DFT results

compound	symmetry	system	theory	remark	result
Hf$_{2}$TaS$_{5}$Te	P3m1	+1.6% biaxial strain in the (0001) plane	rVV10	-	atomic volume 24 Å³ per atom
ZrSnSSe3	Cm	-0.8% biaxial strain in the (100) plane	HISS	doubtful	calculated band-gap energy 0.6 eV
Hf$_{4}$ZrTiS$_{2}$Se$_{10}$	P1	+2% biaxial strain in the (001) plane	r²SCAN+D3(BJ)	-	atomic volume 25 Å³ per atom
ordered Sc$_{0.5}$In$_{0.5}$N	R-3m	-	r2SCAN meta-GGA	-	ρ$_{calc}$ 6.458 g/cm³; average distance from each atom to its closest neighbor 2.278 Å; length of lattice vector a 3.265 Å; c lattice constant 15.69 Å; avg. NN distance at the In site (6 neighbors) 2.328 Å